Formula  Symmetry  System  Theory  Remark  Result
clean Si-Co-Si trilayer-terminated CoSi2(111)  -  surface Co atom (bonded to 7 Si, and to W of the adsorbate; 0.4 Å below the adsorbate-free surface's top heavy atom) beside intact adsorbed WCl5, coverage 0.91 per nm²  r2SCAN on r2SCAN+rVV10 geometries  may be in another magnetic state; at best metastable, as a reacted form is lower  atoms-in-molecules (AIM) charge on Co in the ground state -1.13 e; Co Bader charge (core-hole state, incl. hole charge) -0.84 e
a-SiC:H with 42 at.% H (modeled as Si40C44H60)  -  reaction Si-C + HBr → Si-Br + H-C of one molecule with one Si-C bond, at one 1.89 Å bond picked for a low product, with the attacked Si bonded to 4 C, and the leaving C to 1 H and 3 Si at angles of 84°, 113° and 116° to the bond  PBE0-D3(BJ) on r2SCAN+rVV10 geometries  not checked against measurements; the glass is a bond-switching model  energy of the pre-reaction complex relative to the gas-phase molecule and the bare glass 0.13 eV
ZrSi2  No. 63  interstitial aluminum  r²SCAN  -  q_Bader(Al) 2.00 e; local magnetic moment on Al 0 Bohr magnetons; trace of the relaxation volume tensor 18.7 Å3; minimum Al-Si distance 2.35 Å; minimum Al-Zr distance 2.89 Å
thermally activated ALD of Rh on rhodium (211) with a Rh(hexafluoroacetylacetonato)(CO)2 half-cycle followed by the CH3OH half-cycle  -  doses: 10 Pa for 2 s then 100 Pa for 10 s, with 5 s purges, hfac: hexafluoroacetylacetonate  a mean-field microkinetic model on optB88-vdW//rev-vdW-DF2 (worse than guessing on published processes)  this model missed its lab check; every site acts as a step edge in the model; the precursor already loosens a ligand as it lands; the model has no sink for the precursor's carbon, so any that stays limits growth; no growth of Rh, with solid C favoured; that may be false, as this functional puts deposition too far uphill  net growth per cycle (GPC) of Rh at 100 °C 0.00 atoms/nm²; net growth per cycle (GPC) of Rh at 200 °C 0.00 atoms/nm²; net growth per cycle (GPC) of Rh at 300 °C 0.00 atoms/nm²; net growth per cycle (GPC) of Rh at 400 °C 0.011 atoms/nm²
Hf2Si2O5N2 in the amorphous state  -  reaction Si-O + HBr → Si-Br + H-O of one molecule with one Si-O bond, at one 1.61 Å bond picked for a low transition state, with the attacked Si bonded to 3 O and 1 N, and the leaving O to 2 Si at an angle of 176° to the bond  transition-state theory on r2SCAN+rVV10  not checked against measurements; a learned potential made the glass; other bonds change too; the search is unsure in glasses with a metal; the attacked bond doesn't fully break; no tunnelling or back reaction  log10 of the reaction rate per bond in s⁻¹ at 400 °C, in equilibrium with the gas at 1 bar -3.6; log10 of the reaction rate per bond in s⁻¹ at 900 °C, in equilibrium with the gas at 1 bar 0.3
Al(EtCp)(CH3) adsorbed on Al-terminated Ni2Al3(10-11)  -  -  r2SCAN+rVV10//rev-vdW-DF2  the same calculation in rev-vdW-DF2 missed its lab check; an adsorbate's ring lies on the surface, and has nearly left its metal  ΔEf (vs. Al(s), CH4(g), H2(g)) 7.17 eV
amorphous CaMgSi2O6  -  reaction Si-O + NH3 → Si-NH2 + H-O of one molecule with one Si-O bond, at one 1.62 Å bond picked for a low transition state, with the attacked Si bonded to 4 O, and the leaving O to 1 Si, 2 Mg and 1 Ca at angles of 77°, 96° and 147° to the bond  transition-state theory on r2SCAN+rVV10  not checked against measurements; a learned potential made the glass; other bonds change too; may be several orders of magnitude too high; the search is unsure in glasses with a metal; the highest of 3 saddles; rough, as the saddle's unstable mode wasn't resolved; the attacked bond doesn't fully break; no tunnelling or back reaction  log10 of the reaction rate per bond in s⁻¹ at 25 °C, in equilibrium with the gas at 1 bar -14.0
ordered Hf0.5Zr0.5O2  No. 2  interstitial carbon, an ordered alloy  r²SCAN  the spin is unsure; a lower state may be missing  N_unpaired (q = -2) 0.0
clean MgO(100) surface  -  one impact of a neutral 5 eV H atom, incident along the normal, aimed at a point 0.1 Å from the highest Mg atom, on a line that passes 0.10 Å from Mg at the top and 0.09 Å from O 2.1 Å below the top, slab at 0 K, depths below the host's highest atom, negative above it  r2SCAN molecular dynamics  one trajectory, not a mean  kinetic energy of the impinging particle at a simulation time of 0.3 fs 5.04 eV; kinetic energy of the impinging particle at a simulation time of 2.3 fs 5.10 eV; kinetic energy of the impinging particle at a simulation time of 4.3 fs 5.12 eV; kinetic energy of the impinging particle at a simulation time of 6.4 fs 4.13 eV; kinetic energy of the impinging particle at a simulation time of 8.7 fs 0.09 eV; kinetic energy of the impinging particle at a simulation time of 10.3 fs 2.81 eV
a-HfO2/a-InGa3Zn2O8 stack  -  O atom (bonded to 3 Hf at 2.00 to 2.14 Å; 2.7 Å from the defect's centre; 5.0 Å into the amorphous HfO2 from the interface) at interstitial H (charge +1; 5.7 Å into the amorphous HfO2 from the interface) in a stack  PBEsol ΔSCF on HSE06 geometries  atoms' shifts narrowly missed their lab check; one small model of the interface; includes a wider rearrangement of the stack  change in the same atom's O 1s binding energy on introducing the defect 0.37 eV; initial-state part of the defect-induced O 1s BE shift (same atom, with vs. without the defect) 0.31 eV; final-state (screening) contribution to the O 1s binding energy shift relative to the same atom in the defect-free structure 0.06 eV
amorphous In-Ga-O with In:Ga = 1:5  -  Ga atom (bonded to 5 O; 2.43 Å from the defect) at interstitial H (charge -1; as a hydroxyl; nearest metals Ga at 2.4 Å, In at 2.6 Å, Ga at 2.6 Å, Ga at 2.9 Å and In at 3.2 Å)  r²SCAN  not checked against measurements; a learned potential made the glass; metals trap two of the electrons, and in HSE06 such forms are almost never as stable as charge +1; includes a lasting rearrangement of the glass; without the cell's charged background, about 0.2 eV higher per unit of positive charge; with the core hole its sign may differ  Ga 1s BE shift (initial state only) vs. mean Ga BE of the defect-free film 0.46 eV; initial-state Ga 1s core-level shift (CLS) from the same atom's binding energy in the pristine structure 0.25 eV
SiC  No. 186  Si-site Cu at an a-type TED, 4H polytype, Burgers vector 1/3⟨11-20⟩, line along [0001], glide plane (1-100), lowest core structure found, one defect per 10.1 Å of line  r²SCAN  -  distance between copper and its closest atom in the bulk, charge -1 1.98 Å; q_Löwdin(Cu), bulk, defect charge -1 1.12 e; m_Hirshfeld(Cu) in the bulk, q = -1 0.62 Bohr magnetons
reaction Ti(CH3)2Cp2* → Ti(CH3)Cp2* + CH3* on Si/Ti-terminated Ti5Si3(0001)  -  -  rev-vdW-DF2  this method puts whole depositions too far uphill; the program warned about an electronic state; an adsorbate's ring lies on the surface, and has nearly left its metal  reaction energy E_rxn, non-interacting separate adsorbates -3.15 eV
additional F atom in a-Hf41Si11N48  -  in one cell, at the most stable site, with nearby atoms Hf 2.10, Hf 2.15, N 2.67 Å away, without zero-point energy  PBEsol on rescaled r2SCAN geometries  not checked against measurements; a learned potential made the glass  E_sol (most stable site, per atom, vs. F2 gas) -5.42 eV
In-Ga-Zn oxide (amorphous, 2:1:1 metal atomic ratio)  -  In atom (with a share of the trapped electrons; neighbours O at 2.12, 2.16, 2.29 and 2.34 Å; nearest metal In at 3.02 Å; 2.07 Å from the defect) at an O vacancy holding one H (charge -1; as H on metal; the missing O was bonded to 2 In and 1 Ga; nearest metals In at 2.0 Å, In at 2.1 Å, Ga at 2.1 Å, Zn at 2.7 Å and Zn at 3.2 Å)  r²SCAN  such values missed their lab check, which had only other elements; a learned potential made the glass; it may ionize in a larger cell; metals trap two of the electrons, and in HSE06 such forms are almost never as stable as charge +1  ¹¹⁵In quadrupolar coupling constant C_Q 245 MHz; quadrupolar asymmetry 0.41
the aqueous cleavage of the Ge-Si bond of GeH(SiH3)(OH)-SiH3 (a cluster model of SiGe) by water (helped by NH3)  -  3 further explicit waters, etchant at 1 mol/L, associative path  LC-ωPBE-D3(BJ)/SMD//B3LYP-D4  this method missed its lab check; ωB97M-V's barriers for Ge and SiGe are far above those from measured etch rates  overall free-energy barrier ΔG‡ (25 °C, largest climb from the reactants or any earlier minimum) 132.1 kJ/mol; decadic logarithm of the Eyring–Polanyi rate per bond in s⁻¹ at 25 °C with etchant at 1 mol dm⁻³ -10.4
unsupported 6-cation-layer slab model of the (111) surface of cubic fluorite CeO2 (Fm-3m)  -  1×2 cell, bare  r2SCAN+rVV10  not checked against measurements  out-of-plane distance between metal-ion layers 1 and 2, numbered from each free surface and averaged over the two 3.111 Å; out-of-plane distance between metal-ion layers 2 and 3, numbered from each free surface and averaged over the two 3.135 Å; out-of-plane distance between metal-ion layers 3 and 4, numbered from each free surface and averaged over the two 3.133 Å
Li/B co-substituted wurtzite ZnO with cation-site fractions of 25% Li and 25% B  -  stress-free, one quasi-random Zn24Li12B12O48 cell  HSE06 on r2SCAN+rVV10 geometries  this method missed its lab check  computed band gap (counting any defect levels) 3.65 eV
Al/Ru-terminated RuAl(110) with S in a subsurface interstitial position  -  1.3 S atoms/nm², most stable site up to 2.15 Å deep  r2SCAN+rVV10 on rescaled rev-vdW-DF2 geometries  the same calculation in rev-vdW-DF2 missed its lab check on pure metals; the slab may have a lower magnetic state; metastable, as a structure with a displaced host atom lies over 1 eV lower  ΔE_abs of S vs. gas-phase H2S − H2 (negative = exothermic) 3.11 eV; energy with respect to surface-adsorbed S 5.39 eV
In-Ga-Zn oxide (amorphous, 1:1:4 metal atomic ratio)  -  O atom (neighbours Ga at 1.86 Å (which has 4 O), Zn at 1.93 Å (4 O), In at 2.13 Å (3 O); 2.64 Å from the defect) at an O vacancy (charge 0; the missing O was bonded to 1 In and 2 Zn; nearest metals Zn at 1.6 Å, Zn at 1.7 Å, In at 1.8 Å, Zn at 2.8 Å and In at 3.0 Å), 1 eV broadening, energy scale calibrated to ZnO's measured peak  r2SCAN with half a core hole  not checked against measurements; a learned potential made the glass  oxygen K-edge photoabsorption cross section at peak 1 of 2 1.28 Mb; cross section at the 2nd of 2 maxima in the O K-edge NEXAFS 0.49 Mb
Al2Au  No. 225  isolated [110] nanowire with a diameter of 0.47 nm, made, 4 atoms per repeat, as Al3Au  PBEsol on rescaled r2SCAN geometries  this method missed its lab check on elements' work functions; partly reconstructed from the ideal cut  WF 4.28 eV
ordered Ga0.5Al0.5Sb  No. 115  interstitial nitrogen, an ordered alloy  r2SCAN+rVV10 with HSE06 band edges  a lower state may be missing  zero-phonon line energy E_ZPL for capture of a hole by the defect with charge -1 0.63 eV; Franck–Condon relaxation energy on hole trapping by the -1 charge state 0.22 eV; crossing-point barrier for nonradiative multiphonon hole capture by the center in charge state -1 0.20 eV
In-Ga-Zn oxide (amorphous, 1:2:1 metal atomic ratio)  -  Ga atom (bonded to 5 O at 1.87 to 2.01 Å), defect-free, quenched sample 7  LAK on r2SCAN geometries  such values missed their lab check; a learned potential made the glass  gallium-71 quadrupolar coupling C_Q -23.8 MHz
GaN(000-1) with adsorbed H  -  neutral P atom on N's site, H on three top atoms in four, 1.05 nm² cell  RPBE//r2SCAN+rVV10  r2SCAN+rVV10 missed its lab check  segregation energy from the fifth atomic layer to a covered top-layer site (negative if favourable) -0.24 eV; E_seg (atomic layer 5 → threefold site in layer 1, negative = favorable) -1.86 eV; energy of segregation to atomic layer 3 from atomic layer 5 (negative values favor segregation) -0.28 eV